compound; case; functional; remark; C 1s XPS binding energy referred to the vacuum level of the surface before adsorption and calibrated to a single measured peak [eV]
(101)-oriented α-cristobalite SiO₂ with a single-silanol surface concentration of 4.9 × 10¹⁴ cm⁻²; "C atom (in C10H18HfNO; bonded to H, 2 C and Hf; one of 5 alike) of the adsorbed product of the step O-Hf(C5H5)(NMe2)2* + iPrOH → O-Hf(C5H5)(NMe2)(OiPr)* + HNMe2 (earlier: HfCp(NMe2)3 binds at O-H and loses NMe2 as HNMe2), at a coverage of 0.61/nm²"; r2SCAN ΔSCF on r2SCAN+rVV10 geometries; "its lab check passed, but had no case like this; the product may have lower forms"; 290.21
OH-terminated m-HfO₂(001) (7.6 bridging OH nm⁻²); "C atom (in C6H16HfN2; bonded to 2 H, N and C; one of 2 alike) of the adsorbed product of the step O-H* + O-Hf(NEtMe)3* → (O)2Hf(NEtMe)2* + HNEtMe (earlier: Hf(NEtMe)4 binds at O-H and loses NEtMe as HNEtMe), at a coverage of 0.95/nm²"; PBEsol ΔSCF on r2SCAN+rVV10 geometries; "its lab check passed, but had no case like this; the product may have lower forms"; 290.71